{"formula": "CuPt-ordered In0.5Al0.5P", "xc": "r2SCAN+rVV10", "mean electron effective mass [electron masses]": 0.35}
{"formula": "Ga2Te5", "sg": "I4/m", "xc": "r2SCAN+rVV10", "mean electron effective mass [electron masses]": 0.22}
{"formula": "PbSnI4", "sg": "Pmc21", "xc": "r2SCAN meta-GGA", "mean electron effective mass [electron masses]": 0.39}
{"formula": "TlSbS2", "sg": "R3, no. 146", "xc": "r2SCAN+rVV10", "mean electron effective mass [electron masses]": 0.55}
{"formula": "NaZn3ScO5", "sg": "P3m1, no. 156", "xc": "r2SCAN meta-GGA", "mean electron effective mass [electron masses]": 0.35}
{"formula": "LiBaAs", "sg": "P-6m2, no. 187", "xc": "r2SCAN+rVV10", "mean electron effective mass [electron masses]": 0.22}
{"formula": "ordered Ba0.5Ca0.5O", "sg": "R-3m, no. 166", "xc": "r2SCAN meta-GGA", "mean electron effective mass [electron masses]": 0.55}
{"formula": "Ba2H2BrF", "sg": "P3m1, no. 156", "xc": "r2SCAN+rVV10", "mean electron effective mass [electron masses]": 1.00}
{"formula": "CrSI", "sg": "F-43m", "xc": "r2SCAN+rVV10", "mean electron effective mass [electron masses]": 0.57}
{"formula": "ordered TlI0.5Br0.5", "sg": "Amm2, no. 38", "xc": "r2SCAN+rVV10", "mean electron effective mass [electron masses]": 0.33}
{"formula": "Ca3BiBr3", "sg": "Pm-3m, no. 221", "xc": "r2SCAN+rVV10", "mean electron effective mass [electron masses]": 0.53}
{"formula": "orthorhombic MgGeN2", "xc": "r2SCAN meta-GGA", "mean electron effective mass [electron masses]": 0.27}
{"formula": "Ga3AsS3", "sg": "Amm2, no. 38", "xc": "r2SCAN meta-GGA", "mean electron effective mass [electron masses]": 0.21}
{"formula": "CrN", "sg": "P63/mmc", "xc": "r2SCAN meta-GGA", "mean electron effective mass [electron masses]": 1.14}
{"formula": "Li2Be2SiTe5", "sg": "Imm2", "xc": "r2SCAN meta-GGA", "mean electron effective mass [electron masses]": 0.38}
{"formula": "Ac2O2Te", "sg": "P-3m1, no. 164", "xc": "r2SCAN+rVV10", "mean electron effective mass [electron masses]": 0.43}